crystal; system; method; remark; Zn 1s binding energy shift without final-state effects, relative to the Zn average in the defect-free film [eV]
a-InGaZnO4 model prepared by cooling at 270 K/ps; "Zn atom (neighbours O at 1.93, 1.97, 1.98 and 2.04 Å; nearest metal Ga at 2.88 Å), defect-free, quenched sample 5"; r2SCAN; "not checked against measurements; a learned potential made the glass"; 0.59